Calculated properties

| Crystal | Symmetry | Theory | Result |
|---|---|---|---|
| CaAu4Zn2Sn | R-3m | r²SCAN | average QTAIM atomic volume of Ca 13.8 Å³; average QTAIM atomic volume of Au 24.9 Å³; average QTAIM atomic volume of Zn 14.2 Å³; average QTAIM atomic volume of Sn 20.6 Å³ |
| VS2F5 | P1 | r2SCAN+U+rVV10 | average QTAIM atomic volume of V 6.7 Å³; average QTAIM atomic volume of S 22.4 Å³; average QTAIM atomic volume of F 14.7 Å³ |
| Os₂SmSi₂ | No. 139 | r²SCAN | average QTAIM atomic volume of Sm 17.1 Å³; average QTAIM atomic volume of Os 21.6 Å³; average QTAIM atomic volume of Si 12.5 Å³ |
| K3Sr2UO6 | C2/m | r2SCAN+U | average QTAIM atomic volume of K 19.8 Å³; average QTAIM atomic volume of Sr 17.3 Å³; average QTAIM atomic volume of U 15.8 Å³; average QTAIM atomic volume of O 17.0 Å³ |
| TaAmN₃ | No. 62 | r²SCAN | average QTAIM atomic volume of Am 16.4 Å³; average QTAIM atomic volume of Ta 9.4 Å³; average QTAIM atomic volume of N 12.3 Å³ |
| Ag3ClF3 | P-1 | r²SCAN | average QTAIM atomic volume of Ag 18.1 Å³; average QTAIM atomic volume of Cl 24.5 Å³; average QTAIM atomic volume of F 13.4 Å³ |
| SnScTlCl₆ | No. 149 | r2SCAN+rVV10 | average QTAIM atomic volume of Tl 32.8 Å³; average QTAIM atomic volume of Sc 9.7 Å³; average QTAIM atomic volume of Sn 22.4 Å³; average QTAIM atomic volume of Cl 33.5 Å³ |
| V₃OF₁₁ | No. 4 | r2SCAN+U+rVV10 | average QTAIM atomic volume of V 6.5 Å³; average QTAIM atomic volume of O 13.4 Å³; average QTAIM atomic volume of F 13.5 Å³ |